At the r²SCAN level, Y4STe5 (space group C2/m, #12) shows an elastic Debye temperature of 204.2 K.